First-principles data

HSE06 on r2SCAN geometries run on amorphous 1:1:2 indium-gallium-zinc oxide, O atom (bonded to 1 In and 2 Ga; 2.79 Å from the defect) at an O vacancy holding one H (charge +1; as H on metal; the missing O was bonded to 1 Ga and 2 Zn; nearest metals Ga at 1.8 Å, Zn at 2.0 Å, Zn at 2.5 Å, Zn at 3.5 Å and Zn at 3.7 Å) (remark: such values missed their lab check; a learned potential made the glass) finished: quadrupole coupling C_Q of ¹⁷O = 6.16 MHz
r2SCAN+rVV10 run on otherwise hydrogen-covered (000-1) face of 4H-SiC with bilayer steps, reaction F* + H* → HF(g) (recombinative desorption) at an atom of a step's edge and the lower terrace's nearest (Si-F and C-H), 2.62 nm² slab cell (remark: the saddle may be that of another motion) finished: zero-point correction to the activation barrier = -0.08 eV
RPBE//rev-vdW-DF2 run on C2H4(ads) → CH2CH(ads) + H(ads) on Ni-terminated δ-Ni2Si(100) (axes b < a < c) finished: activation barrier from the adsorbed reactant = 1.14 eV, energy of the transition state relative to the gas-phase reactant = 0.35 eV
RPBE-D3//r2SCAN+rVV10 run on Ge(100)-(2×1) surface bearing one OH and one H per Ge–Ge dimer (all OH on the same side of the row) plus adsorbed atomic nitrogen, surface concentration 0.78E14 cm-2 (remark: not checked against measurements; the gap nearly closes, so it's sensitive to the cell and method; at best metastable, as a reacted form is lower in r2SCAN+rVV10; a bond of the surface opens) finished: adsorption energy (negative if bound) = -3.61 eV, adsorption energy (against half a free N2 molecule) = 1.45 eV
r2SCAN ΔSCF on r2SCAN+rVV10 geometries run on amorphous Al2O3 bearing 7.2 OH groups per square nanometer, O atom (bonded to H and C, and to Al of the surface) of intact adsorbed tBuOH, areal coverage of 0.90 per square nanometer (remark: not checked against measurements; one small patch, and a learned potential made the glass; the surface is metastable, as it has a lower form) finished: core-level O 1s binding-energy shift (relative to O bonded to H and C in gaseous tBuOH) = 1.00 eV, initial-state part of the O 1s shift (relative to O bonded to H and C in gaseous tBuOH) = 2.16 eV, final-state (screening) part of the O 1s shift (relative to O bonded to H and C in gaseous tBuOH) = -1.16 eV
LDA on r2SCAN+rVV10 geometries run on isolated slab with 8 metal-atom layers built from bulk ferroelectric Pca21 HfO2 in the (110) orientation, c-axis polarization, 3 H2O added to each side of the slab, in-plane cell area 36 Å² (remark: the same calculation in r2SCAN+rVV10 missed its lab check) finished: surface energy (mean of both faces, relative to the crystal and free H2O at 0 K) = -0.74 J/m², energy change from the bare film (per H2O taken up, negative if favorable) = -1.984 eV
harmonic transition-state theory on r2SCAN+rVV10//rev-vdW-DF2 run on reaction Al(CH3)(Cp)* → Al(Cp)* + CH3* on Al-terminated θ-CuAl2(001) (remark: the same calculation in rev-vdW-DF2 missed its lab check on barriers; the barrier may be far too high, as the path may not begin at the reactant's lowest pose; the path may not begin at the reactant's pose) finished: log10 of the backward rate constant in s⁻¹ (300 °C, per site at unit coverages) = 8.3
r2SCAN ΔSCF run on amorphous 1:3:2 indium-gallium-zinc oxide, Zn atom (neighbours O at 1.85, 1.90 and 1.93 Å; nearest metal Ga at 3.11 Å; 2.38 Å from the defect) at interstitial H (charge +1; as a hydroxyl; nearest metals Zn at 2.4 Å, Ga at 2.4 Å, In at 2.7 Å, Zn at 3.1 Å and In at 3.1 Å) (remark: not checked against measurements; a learned potential made the glass; without the cell's charged background, about 0.2 eV higher per unit of positive charge) finished: core-level Zn 2p binding-energy shift (relative to its element's mean in the defect-free film) = 0.88 eV
r2SCAN ΔSCF on r2SCAN+rVV10 geometries run on α-cristobalite SiO2(101) with 4.9 single silanols per nm², surface O atom (bonded to Si, and to Hf of the adsorbate; 0.3 Å below the adsorbate-free surface's top heavy atom) beside the adsorbed product of the step O-HfCl3* + H2Se → O-HfCl2(SeH)* + HCl (earlier: HfCl4 binds at O-H and loses Cl as HCl), coverage 0.61 per nm² (remark: its lab check passed, but had no case like this; the product may have lower forms) finished: core-level O 1s binding energy (from the vacuum level of the adsorbate-free surface, calibrated to one measured line) = 537.16 eV, core-level O 1s binding-energy shift (relative to the substrate's own line) = -0.82 eV, initial-state part of the O 1s shift (relative to the substrate's own line) = -0.11 eV, final-state (screening) part of the O 1s shift (relative to the substrate's own line) = -0.71 eV
HSE06 ΔSCF on r2SCAN+rVV10 geometries run on a-Si3N4 surface at coverages of 4.3 nm⁻² for NH2 and 4.3 nm⁻² for NH, Sn atom (bonded to 4 N, and to N of the surface) of intact adsorbed Sn(NMe2)4, areal coverage of 0.86 per square nanometer (remark: its lab check passed, but had no case like this; one small patch, and a learned potential made the glass; the surface is metastable, as it has a lower form; partly dissociated, with a bond stretched by over 18%; its calibration, in a metal, may not carry over; a bond of the surface opens; less sure, as electrons probably drifted into a level that the hole pulls down) finished: core-level Sn 3d5/2 binding energy (from the vacuum level of the adsorbate-free surface, calibrated to one measured line) = 491.16 eV
scalar-relativistic r2SCAN run on single gas-phase pair of neutral Br and Tl atoms, lowest electronic state located, positive if the negative end points away from Tl finished: dipole moment (0.35 Å apart) = -3.77 D, dipole moment (0.4 Å apart) = -2.61 D, dipole moment (0.45 Å apart) = 0.70 D, dipole moment (0.5 Å apart) = 3.79 D, dipole moment (0.6 Å apart) = -0.14 D, dipole moment (0.7 Å apart) = -2.37 D
HSE06 (partly with r2SCAN force constants) + T-matrix and Boltzmann transport run on bromellite (beryllium oxide), nitrogen incorporated on the oxygen sublattice, neutral spin-1/2 defects at 1×10²⁰ cm⁻³, direction-averaged (remark: the same calculation in r2SCAN missed its lab check; leaves out scattering by the defect's spin or reorientation) finished: reduction of the lattice thermal conductivity at 300 K = 42 %, added thermal resistivity at 300 K = 1.9 m K/kW